{"compound": "L10 CoPt", "space_group": "P4/mmm, no. 123", "system": "Nb as a dilute alloying solute", "method": "r2SCAN meta-GGA", "remark": "it replaces Co", "enthalpy of solution at saturation [eV]": 0.67, "solute misfit volume [Å³ per solute atom]": 6.9, "impurity moment μ_imp [Bohr magnetons]": -0.2}
{"compound": "AlGaO4Zn", "space_group": "Imma, no. 74", "system": "point defect Al_Ga, defect formation energy minimized over growth conditions", "method": "r2SCAN with HSE06 band edges", "remark": "Its formation energy is below zero at every Fermi level, so either the crystal takes up this defect in bulk, or a competing phase that would limit it isn't listed", "ΔE_f(q = 0) with the Fermi energy at the VBM [eV]": -0.13}
{"compound": "As4Mo5", "space_group": "I4/m, no. 87", "method": "r2SCAN meta-GGA", "average volume per atom [Å³ per atom]": 16.9}
{"compound": "BO3PSr3", "space_group": "P6_3/mmc, no. 194", "system": "point defect C_P", "method": "HSE06 hybrid DFT", "trap level E_t − E_v (+2/+1) [eV]": 0.21, "trap depth E_c − E_t (+2/+1) [eV]": 2.69, "trap level E_t − E_v (+1/0) [eV]": 1.06, "trap depth E_c − E_t (+1/0) [eV]": 1.85, "trap level E_t − E_v (0/-1) [eV]": 1.83, "trap depth E_c − E_t (0/-1) [eV]": 1.08}
{"compound": "zinc-blende GaAs", "space_group": "F-43m", "system": "Mg on Ga's site next to Si on Ga's site", "method": "r2SCAN meta-GGA", "ΔE relative to the closest pair (lowest found, q = 0, d = 5.67 Å) [eV]": 0.11}
{"compound": "ordered CdSe0.5S0.5(10-10) surface", "space_group": "P3m1, no. 156", "system": "outermost layer CdSe, subsurface CdS, from the bulk band edges", "method": "r2SCAN+rVV10", "VBM depth below vacuum [eV]": 6.13}
{"compound": "GaMoF6", "space_group": "R-3", "system": "(10-14) surface, ending in F over F and GaMoF2, from the bulk band edges", "method": "r2SCAN+U", "VBM depth below vacuum [eV]": 8.32}
{"compound": "Al2O4Sr", "space_group": "P6_3, no. 173", "system": "point defect O_i", "method": "HSE06 hybrid DFT", "remark": "further charges may be stable", "trap level E_t − E_v (0/-1) [eV]": 2.68, "trap depth E_c − E_t (0/-1) [eV]": 3.15, "trap level E_t − E_v (-1/-2) [eV]": 2.89, "trap depth E_c − E_t (-1/-2) [eV]": 2.94}